Calculated properties

Ag3Cd (Pm-3m)
functional: HSE12
remark: without LO-TO splitting
ω_max(Γ): 148 cm^-1

SrZrO3 (P21/m, no. 11)
functional: r²SCAN
one-third of the trace of the high-frequency dielectric tensor: 3.092
isotropically averaged refractive index n(λ → ∞): 1.758

In3Al3As2Sb4 (P3m1)
functional: r²SCAN
formation energy from the elements: -0.3 eV/atom

FeCd2 (Cmcm, no. 63)
functional: GGA-PBEsol
net magnetic moment μ: 0.8 μB per atom

LaPtP (P63/mmc, no. 194)
functional: GGA-PBEsol
C33: 155.6 GPa
C44: 46.20 GPa
Drude plasma energy ħω_p averaged over directions: 2.614 eV
ab-plane unscreened plasma frequency: 2.958 eV
free-carrier plasma energy in the c direction: 1.732 eV
ρ × λ (directional average): 31.38 10⁻¹⁶ Ω m²

Cs2NaZnF6 (Fm-3m), at 8 GPa
functional: SevenNet-l3i5 (machine-learned potential)
lowest optical phonon frequency at Γ (imaginary shown as negative): 77.70 cm^-1

Cs2KMoBr6 (Fm-3m, no. 225), at the lattice parameters of Cs2KMoCl6
functional: HSE06
net magnetic moment μ: 0.3 μB per atom

CsVAs2 (Fd-3m, no. 227)
functional: r²SCAN
remark: without LO-TO splitting
ω_max(Γ): 341 cm^-1